Computed values

- an O vacancy near the interface of amorphous SiO2 on amorphous InGaZnO4 (model 2), 3.2 Å into the amorphous InGaZnO4 from interface 1, at a site bonded to 2 Ga + 1 Zn: HSE06 (remark: one site in one model; the glass itself may hold the carrier; a nearby site is lower; a lower state of another sort isn't counted; not converged with the cell's size; a lower structure may be missing; this method missed its lab check) +2/0 trap level above the valence band edge of amorphous InGaZnO4 2.23 eV, energy from the +2/0 transition level up to the amorphous InGaZnO4 CBM 0.39 eV, +2/0 trap level above the valence band edge of amorphous SiO2 3.69 eV, energy from the +2/0 transition level up to the amorphous SiO2 CBM 3.78 eV
- oxygen vacancy with incorporated sulfur near the interface between amorphous Al2O3 and the amorphous InGaZnO4 beneath it, 0.2 Å into the amorphous InGaZnO4 from interface 1: TASK (remark: one site in one model; a metastable level in HSE06; the glass itself may hold the carrier; includes a wider rearrangement of the stack; the same calculation in HSE06 missed its lab check) +4/+3 trap level above the valence band edge of amorphous InGaZnO4 2.07 eV